DFT results

Calculations on LiNbO3-type TaLiO3 with DFT-PBE yield a unit-cell edge length a of 5.192 Å, a lattice parameter c of 13.92 Å, a ρ of 7.232 g/cm^3, a mean NN distance of 1.952 Å and a minimum interatomic distance of 1.923 Å. In experiments on it, a = 5.153, c = 13.755 Å (rhombohedral) and the density is 7.45 g/cm³ (trigonal, single crystal, 298 K).

Calculations on a substitutional Zr impurity at the In site in ScGaInSb3 (I4mm, tetragonal) (1 out of 5) with DFT-PBE yield a N(E) within ~0.4 eV of E_F of 0.430 states/eV per atom.

With SevenNet-l3i5 (machine-learned potential), we obtain for the (10-10) surface of MoVN2 (P-3m1, trigonal) (film thickness 9.6 Å) an E_surf of 1.67 J/m2.

With DFT-PBE, we obtain for a substitutional Rh impurity at the Cu site in L12 PtCu3 (1 out of 24) a unit-cell edge length a of 3.736 Å, a mean dopant-site bond length (CN = 12) of 2.661 Å and an atomic volume change ΔΩ/Ω_0 of 0.666 %.

With DFT-PBEsol, we obtain for a neutral B-on-Al antisite in FeAl2B6 (C2/m) (27-atom cell) (remark: doubtful) a cell spin magnetic moment of 5.821 μ_B.

Calculations on TiZrPb2O6 (P4mm, tetragonal) with MACE-MPA-0+D3(BJ) (machine-learned potential) yield a cell volume per atom of 13.8 Å³ per atom.

With DFT-PBE, we obtain for the neutral Mo self-interstitial in MoWTe4 (P-3m1, trigonal) (periodic cell with 36 atoms) (remark: doubtful) a cell spin magnetic moment of 0.346 μ_B and a maximum atom-resolved spin moment of 0.089 μ_B.

Calculations on Al3In2P3As2 (R3m, rhombohedral) with revPBE+D3(BJ) yield a calculated bandgap energy of 1.50 eV.